Calculated properties

Crystal & Space group & Case & Functional & Remark & Result \\
\hline
Al2CMn2Y & P4/mmm, #123 & Mn_Al[0], supercell size: 24 atoms, reference: pure elements & AM05 & doubtful: it includes the strain energy of another functional's geometry & defect formation energy 1.63 eV \\
Mg2BeCdS4 & R3m & Ag substituting for Cd (site 1 of 2), 1 in 6 & r2SCAN+rVV10 & doubtful: it includes the strain energy of another functional's geometry & ΔE_sub 2.10 eV \\
AgCl3Mg(10-11) surface & R-3, #148 & slab thickness = 10.7 Å & DFT-LDA & - & valence band maximum below the vacuum level 7.19 eV \\
CuFe2S3 & Pnma & (010) surface, 4.8 Å film & DFT-LDA & - & near-Fermi-level density of states (DOS, window half-width ≈ 0.2 eV) 0.658 states/eV per atom \\
Bi3O12SbW2 & Cm, #8 & - & PET-OMAD-S (machine-learned potential) & - & highest Γ-point phonon frequency of the simulation cell 866.1 cm^-1 \\
Al3GaInSb5 & Cm, #8 & - & HSE & - & absorption edge at α = 10 μm⁻¹ 2.258 eV; R at 589 nm 37.57 %; index of refraction at 589 nm 4.143; index of refraction at 193 nm 0.921; k (193 nm) 2.427 \\
spinel ZnGa2O4 & Fd-3m & W substituting for Zn, 1 in 4 & r²SCAN & doubtful: the moment doesn't fit the electron count, so bands are partly filled on this k-mesh & total spin magnetic moment of the cell 3.375 μ_B; highest spin magnetic moment among all atomic sites 1.668 μ_B \\
AlLa9Sn2 & P4/mmm, #123 & V_La[0] (site 2 of 4), supercell of 24 atoms & r²SCAN & - & average nearest-neighbor outward relaxation at the defect site -0.038 Å; displacement d_max of the most displaced host atom 0.189 Å \\
Zr2AuAl2 & P4/mbm & Ag substituting for Au, 1 in 8 & r²SCAN & - & near-Fermi-level density of states (DOS, window half-width ≈ 0.4 eV) 0.391 states/eV per atom \\
Al4Ca2PdPt3 & P-4m2, #115 & Au_Pt (4-fold site), sublattice concentration 1/12 & GGA-PBEsol & - & ΔE_sub 0.93 eV \\
S2Sc6Se3Si & C2/m, #12 & - & HSE & doubtful: it includes the strain energy of another functional's geometry & ΔH_f -1.75 eV/atom \\
Bi2SSb2Te5 & P2/m, #10 & - & r2SCAN+D3(BJ) & - & a 7.377 Å; cell length b 4.272 Å; c-axis length 10.54 Å; mass per unit volume 6.847 g/cc; average nearest-neighbor distance 3.013 Å; β (conventional cell) 103.5 deg \\
NiSc6Zn5(0 1 0) surface & Cmmm, #65 & slab thickness = 6.9 Å & r2SCAN+rVV10 & - & near-Fermi-level density of states (DOS, window half-width ≈ 0.2 eV) 1.014 states/eV per atom \\
RuTa5 & - & thin (010)-oriented layer, roughly 14 Å in thickness, a {110} face of the cubic parent, outermost tantalum substituted with niobium & GGA-PBEsol & - & work function Φ 4.59 eV \\
Bi2SnZr6(10-10) surface & P-62m, #189 & slab thickness = 13.3 Å & SOGGA & - & near-Fermi-level density of states (DOS, window half-width ≈ 0.2 eV) 0.974 states/eV per atom \\
MgPd4Zn3 & P4/mmm & - & MACE-MPA-0 (machine-learned potential) & - & G_VRH 35.75 GPa; Hill-averaged Young's modulus 97.12 GPa; elastic constant C11 172.5 GPa; elastic constant C12 71.17 GPa; elastic constant C13 108.8 GPa; elastic constant C33 115.2 GPa \\